| Crystal | Space group | System | Theory | Remark | Result |
|---|---|---|---|---|---|
| MnAgZn | P4/nmm | (100) slab, 4.2 Å film | LDA | doubtful: the cell's symmetry or starting geometry may have kept it from a lower structure | density of states within about 0.2 eV of the Fermi level 0.523 states/eV per atom; spin polarisation near the Fermi level -4.70 %; largest spin moment on one atom 1.425 μB |
| Rb2PdH4 | I4/mmm | (100) slab, 9.0 Å film | PBEsol | - | surface energy 0.2 J/m² |
| MoPd2 | Cmcm | (100) slab, 16.4 Å film | LDA | doubtful: it includes the strain energy of another functional's geometry | surface energy 2.8 J/m² |
| LaFe2Si | R3m | (11-20) slab, 3.9 Å film | HSE06 | - | calculated band gap 0.0 eV |
| CrMn2Ni | P4/mmm | W substituting for Cr, 1 in 8 | PBEsol | doubtful: the average over energy may be far from the value at the Fermi level itself, and can even change the other way | spin polarisation near the Fermi level -26.42 % |
| Rb2AsP2 | Fmmm | neutral P vacancy defect, 30-atom cell, from the pure elements | HSE06 | - | formation energy 1.1 eV |
| V2WSi6 | C222 | (001) slab, 12.7 Å film | r2SCAN | - | density of states within about 0.2 eV of the Fermi level 0.480 states/eV per atom; spin polarisation near the Fermi level -12.84 %; largest spin moment on one atom 1.375 μB |
| Ti4Co7Ge6 | Im-3m | - | SG4 | - | density of states within about 0.4 eV of the Fermi level 0.770 states/eV per atom |
| α-Ta2C | - | Ta-site La, 1 in 18 | HSE06 | - | density of states within about 0.4 eV of the Fermi level 0.295 states/eV per atom |
| Zr3TiO8 | Cmmm | Sc substituting for Zr (site 1 of 2), 1 in 6 | HSE06 | - | calculated widest gap near the Fermi level 4.106 eV; calculated gap between filled and empty levels 0.000 eV |
| Sr2Mn2OSe2F2 | I4/mmm | Se-site S, 1 in 8 | PBEsol | - | substitution energy -0.3 eV |
| BaMoF6 | R-3m | - | r2SCAN | - | lattice constant a 7.516 Å; lattice constant c 7.329 Å; density 4.825 g/cm³; mean distance to the nearest neighbour 2.060 Å; shortest distance between two atoms 1.957 Å |
| Pt3In7 | Im-3m | Pt-site Al, 1 in 12 | r2SCAN | doubtful | substitution energy 2.0 eV |
| SrTiSb2 | R-3m | (11-20) slab, 8.2 Å film | WC | doubtful: the gap is so narrow that the bands may be crossed or inverted | calculated band gap 0.0 eV |
| SiWO5 | C2/c | Si-site Sb, 1 in 4 | LDA | - | calculated widest gap near the Fermi level 2.001 eV; calculated gap between filled and empty levels 0.000 eV |
| Gd6BiO12 | R-3 | - | HISS | - | largest spin moment on one atom 6.908 μB |